ScTaO₄(010) (P2/c)/Ca₂Al₂O₅(010) (Ima2) interface; r²SCAN+rVV10 with HSE06 band edges; VBO (ScTaO₄ − Ca₂Al₂O₅): -1.13 eV; CBO (ScTaO₄ − Ca₂Al₂O₅): -0.625 eV
NaLuS₂(10-14) (R-3m)/CuGaSe₂(110) (I-42d) interface, fit 3; r²SCAN+rVV10 with HSE06 band edges; VBO (NaLuS₂ − CuGaSe₂): -1.59 eV; CBO (NaLuS₂ − CuGaSe₂): 0.290 eV
Imma MgB7(001) on Pmc21 AlGaN2(010) [wurtzite (10-10)]; r²SCAN+rVV10 with HSE06 band edges; VBO (MgB₇ − AlGaN₂): 1.34 eV; CBO (MgB₇ − AlGaN₂): -0.898 eV
R-3m Sb2Te2Se(0001) on I4/mmm Tb2O2Te(101); r²SCAN+rVV10 with HSE06 band edges (remark: 4f levels left out); VBO (Sb₂Te₂Se − Tb₂O₂Te): -0.260 eV; CBO (Sb₂Te₂Se − Tb₂O₂Te): -1.82 eV
NaLuS₂(10-14) (R-3m)/Si₃N₄(10-10) (P31c) interface; r²SCAN+rVV10 with HSE06 band edges; VBO (NaLuS₂ − Si₃N₄): 0.786 eV; CBO (NaLuS₂ − Si₃N₄): -2.11 eV
RbTmS₂(0001) (R-3m)/Ta₃N₅(001) (Cmcm) interface; r²SCAN+rVV10 with HSE06 band edges (remark: 4f levels left out); VBO (RbTmS₂ − Ta₃N₅): 1.90 eV; CBO (RbTmS₂ − Ta₃N₅): 2.85 eV
BaAl₂O₄(10-10) (P6₃22)/MnTiO₃(0001) (R-3) interface, fit 2; r²SCAN+rVV10 with HSE06 band edges; VBO (BaAl₂O₄ − MnTiO₃): -1.44 eV; CBO (BaAl₂O₄ − MnTiO₃): 0.840 eV
ZrO₂(111) (Fm-3m)/HfO₂(101) (P4₂/nmc) interface; r²SCAN+rVV10 with HSE06 band edges; VBO (ZrO₂ − HfO₂): 0.291 eV; CBO (ZrO₂ − HfO₂): -1.02 eV
ZnO(11-20) (P6₃mc)/AlInP₂(112) (P-4m2) [zincblende (110)] interface; r²SCAN+rVV10 with HSE06 band edges; VBO (ZnO − AlInP₂): -1.31 eV; CBO (ZnO − AlInP₂): -0.971 eV
OsP₂(101) (Pnnm)/SrZrO₃(010) (Pnma) interface; r²SCAN+rVV10 with HSE06 band edges; VBO (OsP₂ − SrZrO₃): 2.82 eV; CBO (OsP₂ − SrZrO₃): -1.11 eV
BaO(100) (Fm-3m)/RbLaO₂(10-14) (R-3m) interface; r²SCAN+rVV10 with HSE06 band edges; VBO (BaO − RbLaO₂): 0.614 eV; CBO (BaO − RbLaO₂): -0.905 eV
P-3m1 Tm2O2S(01-11) on Cmc21 Y3GaO6(110); r²SCAN+rVV10 with HSE06 band edges (remark: 4f levels left out); VBO (Tm₂O₂S − Y₃GaO₆): 1.59 eV; CBO (Tm₂O₂S − Y₃GaO₆): 0.286 eV
Cmcm InI(001) on Pnma SnS(100); r²SCAN+rVV10 with HSE06 band edges; VBO (InI − SnS): 0.0387 eV; CBO (InI − SnS): 0.226 eV
SiGe(110) (F-43m)/PtP₂(100) (Pa-3) interface; r²SCAN+rVV10 with HSE06 band edges; VBO (SiGe − PtP₂): 0.597 eV; CBO (SiGe − PtP₂): -0.152 eV
R-3m Cs2O(0001) on P42/mnm SnO2(101); r²SCAN+rVV10 with HSE06 band edges; VBO (Cs₂O − SnO₂): 2.73 eV; CBO (Cs₂O − SnO₂): 2.14 eV
GaSb(110) (F-43m)/Gd₂O₃(110) (Ia-3) interface; r²SCAN+rVV10 with HSE06 band edges (remark: 4f levels left out); VBO (GaSb − Gd₂O₃): 2.46 eV; CBO (GaSb − Gd₂O₃): -2.32 eV
GeS(001) (Pnma)/Si(100) (Fd-3m) interface; r²SCAN+rVV10 with HSE06 band edges; VBO (GeS − Si): 0.190 eV; CBO (GeS − Si): 0.763 eV
BaTiO₃(11-20) (R3m)/LaInO₃(100) (Pnma) interface; r²SCAN+rVV10 with HSE06 band edges; VBO (BaTiO₃ − LaInO₃): -0.116 eV; CBO (BaTiO₃ − LaInO₃): -0.799 eV
BP(111)A (F-43m)/ZnO(0001)B (P6₃mc) interface, fit 2; r²SCAN+rVV10 with HSE06 band edges; VBO (BP − ZnO): 2.30 eV; CBO (BP − ZnO): 1.73 eV
Bi₂MgO₆(110) (P4₂/mnm)/ZnSe(110) (F-43m) interface; r²SCAN+rVV10 with HSE06 band edges; VBO (Bi₂MgO₆ − ZnSe): -1.24 eV; CBO (Bi₂MgO₆ − ZnSe): -2.51 eV
Pr₂O₂S(01-11) (P-3m1)/Ge(100) (Fd-3m) interface, fit 2; r²SCAN+rVV10 with HSE06 band edges (remark: 4f levels left out); VBO (Pr₂O₂S − Ge): -2.97 eV; CBO (Pr₂O₂S − Ge): 0.235 eV
R-3 NaBiO3(0001) on P63mc AlN(11-20); r²SCAN+rVV10 with HSE06 band edges; VBO (NaBiO₃ − AlN): -1.78 eV; CBO (NaBiO₃ − AlN): -4.79 eV
GaN(11-20) (P6₃mc)/Si₃N₄(10-10) (P31c) interface; r²SCAN+rVV10 with HSE06 band edges; VBO (GaN − Si₃N₄): -0.474 eV; CBO (GaN − Si₃N₄): -3.42 eV; vs expt.: the interface of GaN with Si3N4: valence band offset 0.4 eV (Si3N4's edge is the higher, (0001) face, type II alignment, on GaN (0001), photoemission), conduction band offset 2.5 eV (Si3N4's edge is the higher, MBE film, in situ XPS)
BaTiO₃(100) (P4mm)/MgAl₂Se₄(0001) (R-3m) interface; r²SCAN+rVV10 with HSE06 band edges; VBO (BaTiO₃ − MgAl₂Se₄): -1.77 eV; CBO (BaTiO₃ − MgAl₂Se₄): -0.446 eV